When Sn1 Te4 Zr1 [P-3m1] (+1% biaxial strain in the (0001) plane) is calculated with r²SCAN+D3(BJ), the lattice constant a is 4.092 Å, the lattice constant c is 13.32 Å, the density is 6.194 g/cm³, the mean distance to the nearest neighbour is 2.932 Å, the shortest distance from Sn to its first shell of neighbours is 2.940 Å and the longest distance from Sn to its first shell of neighbours is 2.940 Å.
When Al1 O3 V1 [Pm-3m] is calculated with DFT (r2SCAN), the formation energy is -2.16 eV per atom.
When a nanosheet of Ge1 S2 Sb2 Te2 is calculated with DFT (LDA) (remark: doubtful), the ionization energy is 6.44 eV.
When Cr1 Nb1 Pb1 [P-62m] is calculated with DFT (PBEsol), the density of states within about 0.2 eV of the Fermi level is 0.841 states/eV per atom, the spin polarisation near the Fermi level is -14.89 % and the largest spin moment on one atom is 2.453 μB.
When κ-Co3AlC [Pm-3m] is calculated with WC (remark: doubtful: the average over energy may be far from the value at the Fermi level itself, and can even change the other way), the density of states within about 0.2 eV of the Fermi level is 0.529 states/eV per atom.
We ran DFT (r2SCAN) on Cd1 Li1 O4 V1 [P4322] and found that its largest spin moment on one atom is 0.000 μB.
We ran PBE0@PBE on a nanosheet of Hf1 S2 Se6 Sn3 (-1.5% biaxial strain in its plane) and found that its theoretical smallest direct gap is 1.556 eV.
We ran DFT (PBE) on Hg4 Se1 Te3 [R-3m] (remark: doubtful) and found that its density of states within about 0.2 eV of the Fermi level is 0.537 states/eV per atom.
When S3 Se1 Sn2 Zn2 [P3m1] is calculated with DFT (LDA), the electron effective mass is 0.43 electron masses.
When Te3 V2 [R-3] is calculated with hybrid DFT (HSE06), the theoretical band gap is 0.00 eV.
When Ge1 Si1 [I-4m2] is calculated with DFT (PBEsol) (remark: doubtful), the mean distance to the nearest neighbour is 2.570 Å.
When Mo4 S5 Se3 [Cm] (-3.6% biaxial strain in the (100) plane) is calculated with PET-OMat-S+D3(BJ) (machine-learned potential), the energy relative to the unstrained cell is 37.50 meV/atom and the mean in-plane stress, positive in tension is -9.565 GPa.